Computed values

Formula & Symmetry & Functional & Alloy formation enthalpy from the Cc parent compounds CdHg$_{2}$Se$_{3}$ and CdHg$_{2}$S$_{3}$ [meV atom⁻¹] \\
\hline
Hg$_{4}$Cd$_{2}$Se$_{3}$S$_{3}$ & #1 & SOGGA11 & 6.144 \\